First-principles data

Crystal  Space group  Case  Method  Result
Mo1 Pt1 Ru1 Ti1  Pmmm, no. 47  -  PET-MAD-S 1.6 (machine-learned potential)  shear modulus (Hill average) 88.30 GPa; Young's modulus (Hill average) 235.1 GPa; Poisson's ratio (Hill average) 0.331; longitudinal speed of sound in a polycrystal 5.343 km/s; transverse speed of sound in a polycrystal 2.683 km/s; elastic Debye temperature 364.2 K
L12 Pt₃Sn  Pm-3m, no. 221  (001) in-plane biaxial strain of +2%  PET-OMat-S (machine-learned potential)  lowest optical phonon at the zone centre (negative if imaginary) 64.86 cm⁻¹
Ba1 O7 Si2 Zr1  C2, no. 5  -  r²SCAN+D3(BJ)  lowest optical phonon at the zone centre (negative if imaginary) 35.24 cm⁻¹; mean electronic relative permittivity 3.312; long-wavelength refractive index (mean over directions) 1.820
Ge1 Mo1 Ru1  P-6m2, no. 187  -  DFT-r2SCAN  lowest optical phonon at the zone centre (negative if imaginary) 102.3 cm⁻¹; resistivity from phonons at 300 K (in the basal plane) 13.92 μΩ cm; resistivity from phonons at 300 K (along c) 15.53 μΩ cm; electron-phonon coupling constant λ 0.292; electrons' mean free path at 300 K 10.58 nm